GaAlPSb in P3m1, +3.38% shear strain between [1-100] and [0001]; MS2; strain energy per atom 2.727 meV/atom; σ_shear 1.044 GPa
GeSi3O8 in P3, -2.4% biaxial strain in the (0001) plane; PET-OMAD-S (machine-learned potential); strain energy per atom 3.713 meV/atom; ⟨σ∥⟩ (tension positive) -1.597 GPa
ordered Sn0.2Si0.3Ge0.5 in Imm2, biaxial ε∥ = +2%, (001) plane; GGA-PBE; strain energy per atom 6.483 meV/atom; ⟨σ∥⟩ (tension positive) 2.099 GPa
rock-salt TiN in Fm-3m, +1.5% biaxial strain in the (001) plane; MEAM (force field); strain energy per atom 8.928 meV/atom; ⟨σ∥⟩ (tension positive) 9.665 GPa
Mg6O5S in P2/m, -2.25% [010] uniaxial strain; MACE-MPA-0 (machine-learned potential); strain energy per atom 3.278 meV/atom; uniaxial stress (tension positive) -2.909 GPa
LiBaGaP2 in I-4m2, +1% [001] uniaxial strain; MACE-MPA-0 (machine-learned potential); strain energy per atom 0.456 meV/atom; uniaxial stress (tension positive) 0.678 GPa
FeCoNi in P3m1, ε = +2% along [0001], all other strain components zero; MACE-MPA-0 (machine-learned potential); strain energy per atom 4.157 meV/atom; uniaxial stress (tension positive) 5.771 GPa
In2Ga2AlSb5 in R3m, biaxial ε∥ = -0.75%, (0001) plane; MACE-MPA-0+D3(BJ) (machine-learned potential); strain energy per atom 1.099 meV/atom; ⟨σ∥⟩ (tension positive) -0.765 GPa
FeCo2Pd in P4mm, biaxial ε∥ = +3.6%, (110) plane; EAM (force field); strain energy per atom 15.01 meV/atom; ⟨σ∥⟩ (tension positive) 4.723 GPa
Cs2Sn2Cl3Br3 in P-4m2, +2.4% uniaxial strain along [100]; MACE-MPA-0+D3(BJ) (machine-learned potential); strain energy per atom 3.012 meV/atom; uniaxial stress (tension positive) 1.059 GPa
α-silicon nitride, shear strain of +1.8% between the [0001] and [1-100] directions; GGA-PBEsol; strain energy per atom 1.286 meV/atom; σ_shear 2.166 GPa
Pd2Cu3 in P4/mmm, shear strain of +1.12% between the [110] and [001] directions; EAM (force field); strain energy per atom 0.360 meV/atom; σ_shear 0.765 GPa
MgAu2Al in P63/mmc, -2% uniaxial strain along [0001]; EAM (force field); strain energy per atom 2.912 meV/atom; uniaxial stress (tension positive) -2.514 GPa
Mg3ZnS2Se2 in I4/mmm, +1.5% uniaxial strain along [100]; GGA-PBE; strain energy per atom 1.277 meV/atom; uniaxial stress (tension positive) 1.452 GPa
zincblende mercury selenide in F-43m, biaxial ε∥ = -1.2%, (001) plane; DFT-LDA; strain energy per atom 0.977 meV/atom; ⟨σ∥⟩ (tension positive) -0.476 GPa
ordered WS0.5Se1.5 in Pmn21, shear strain of +1.8% between the [100] and [010] directions; r2SCAN+D3(BJ); strain energy per atom 0.337 meV/atom; σ_shear 0.301 GPa